First-principles data

When Si substituting for In (site 1 of 2) in CdIn2SnO6 (R3) (1 in 6) is calculated with r2SCAN, the ΔE_sub is -0.6 eV.
When Ba2TiS3Se (Immm) is calculated with PBEsol, the isotropic shear modulus μ (Hill approximation) is 28.72 GPa, the Young's modulus (Voigt–Reuss–Hill average) is 74.38 GPa, the polycrystalline Poisson's ratio ν (Hill average) is 0.295, the aggregate compressional wave velocity V_P is 4.622 km/s, the speed of sound (shear waves, polycrystal) is 2.492 km/s and the Debye temperature (elastic) is 281.3 K.
When Mg₂Hg₄Se₅S (P1) is calculated with r2SCAN, the cell volume per atom is 28 Å3/atom.
When a (010) slab of GaAl₃N₂P₂ (Cm) (3.5 Å film) is calculated with MS-PBEl (remark: doubtful: it includes the strain energy of another functional's geometry), the specific surface energy is 0.3 J/m2.
When the (101) surface of Ru4NiAl5 (P4/mmm) (11.7 Å film) is calculated with r2SCAN, the workfunction is 3.8 eV.
We ran vdW-DF2 on the (010) surface of NbCo6Al5 (Cmmm) (6.1 Å film) (remark: doubtful) and found that its net magnetic moment μ is 0.1 μB/atom.
We ran HSE12 on the (110) surface of Mg4Y5Zn (P4/mmm) (10.3 Å film) and found that its theoretical energy band gap is 0.0 eV.
We ran HSE06 on a (010) slab of Cd₅HgO₆ (C2/m) (5.0 Å film) and found that its workfunction is 4.7 eV.
We ran r2SCAN on V_{Se}× (6-fold site) in SrCaMnSe₃ (Cmcm) (36-atom cell) (remark: not the ground state) and found that its displacement d_max of the most displaced host atom is 0.309 angstrom.
When a (010) slab of CdHgZn₂Te₄ (Cm) (11.1 Å film) is calculated with mBEEF, the ionization potential (IP) is 5.5 eV.
When ZrNbGe₂Sb₂ (P4mm) is calculated with LDA, the density of states within about 0.4 eV of the Fermi energy is 0.323 states/eV per atom.
When LaYGeSe (R3m) is calculated with MS1 (remark: doubtful: it includes the strain energy of another functional's geometry), the heat of formation is -1.5 eV/atom.
When Mo_{Cr} (12-fold site) in Cr₅P₄ (I4/m) (1 in 15) is calculated with PBEsol+DMFT, the largest persistent d-electron local moment in the paramagnet is 0.472 Bohr magnetons and the instantaneous d-shell moment (maximum over sites) is 1.983 Bohr magnetons.
We ran r2SCAN on TiTaMo₄ (Cmmm) and found that its a is 4.469 angstrom, its length of lattice vector b is 9.613 angstrom, its c-axis lattice parameter is 4.467 angstrom, its mass per unit volume is 10.60 g/cm3, its mean nearest-neighbour distance is 2.715 angstrom and its shortest interatomic contact is 2.680 angstrom.
We ran MACE-MPA-0 (machine-learned potential) on Ag₇In₆ (R3̄m) (remark: without LO-TO splitting) and found that its highest phonon wavenumber at q = 0 (without LO–TO splitting) is 166 1/cm.
We ran PBEsol on MnNi₃Ga (C2/c) (remark: without LO-TO splitting) and found that its highest phonon wavenumber at q = 0 (without LO–TO splitting) is 304 1/cm.